- diamond cubic Si [Fd-3m], Au on Si's site next to Te on Si's site, charge +1, spin 1, about C3v symmetry: DFT-HSE06 (remark: the ground state is unsure) total spin-up minus spin-down population of the Au atoms 0.36 electrons, total spin-up minus spin-down population of the Si atoms 1.63 electrons, total spin-up minus spin-down population of the Te atoms 0.01 electrons